rVV10 gives tetragonal sodium bismuth sulfide [I41/amd] (+1% biaxial strain parallel to (001)) a mean electron mass of 0.15 electron masses.

optB88-vdW gives tetragonal K2TaNbO6 [P4mm] (under uniaxial strain of +1.5% in the [100] direction, other dimensions fixed) a mean electron mass of 0.41 electron masses.

PBE predicts that Cd2SeSO8 [Amm2] (+1.6% biaxial strain in the (001) plane) has a mean electron mass of 0.41 electron masses.

r²SCAN predicts that KF [Fm-3m] has a mean electron mass of 0.55 electron masses.

PBEsol gives trigonal MgCdZn2S4 [P3m1] a mean electron mass of 0.17 electron masses.

PBEsol predicts that orthorhombic Mg5ZnO6 [Cmmm] has a mean electron mass of 0.32 electron masses.

PBE gives CdHgZnS3 [Imm2] (+6.75% shear strain between [001] and [100]) a mean electron mass of 0.08 electron masses.

mBJ gives KYHf2O6 [Amm2] (remark: doubtful) a mean electron mass of 1.56 electron masses.

BLYP gives hieratite (potassium hexafluorosilicate) a mean electron mass of 0.55 electron masses.

PBEsol predicts that rhombohedral ordered GaP0.6As0.4 [R3m] has a mean electron mass of 0.12 electron masses.

vdW-DF2 predicts that orthorhombic PbSrZr2O6 [Amm2] has a mean electron mass of 1.23 electron masses.

r2SCAN+rVV10 gives trigonal PbSiN2 [P3m1] (under biaxial strain of +1% in the (0001) plane, other dimensions fixed) (remark: doubtful) a mean electron mass of 0.60 electron masses.

PBE+D3(BJ) gives a sheet of Ga2SeS (+2% uniaxial strain along a shortest lattice vector, other dimensions held) a mean electron mass of 0.19 electron masses.

PBEsol gives In3AlN4 [Cm] (+1.5% biaxial strain in the (001) plane, other dimensions held) a mean electron mass of 0.05 electron masses.

PBEsol gives InGa3Al2P6 [R3] (-0.5% uniaxial strain along [1-100]) a mean electron mass of 0.14 electron masses.

r2SCAN+D3(BJ) predicts that trigonal magnesium orthogermanate [P-3m1] (+1.6% axial strain in the [11-20] direction) has a mean electron mass of 0.39 electron masses.